{"formula": "Ba2Pd2SeS3", "sg": "Pm", "xc": "DFT (PBEsol)", "transverse wave speed c_T in a polycrystalline solid [km/s]": 1.746, "elastic Debye temperature θ_D [K]": 198.4}
{"formula": "Pb7SnS6Se2", "sg": "P-1", "case": "neutral Pb vacancy (next to 3 S and 3 Se), 32-atom cell", "xc": "DFT (r2SCAN)", "calculated widest gap in the density of states around E_F [eV]": 0.678, "calculated energy of the lowest unoccupied state relative to the highest occupied state [eV]": 0.678}